Simulation summary

[r2SCAN meta-GGA] amorphous InGaZnO4 of low density (5.24 g/cm³), Zn atom (bonded to 5 O at 1.99 to 2.15 Å), defect-free, quenched sample 5 (remark: such values missed their lab check; a learned potential made the glass): ⁶⁷Zn NMR quadrupolar coupling parameter C_Q = 13.3 MHz, quadrupole asymmetry parameter η = 0.26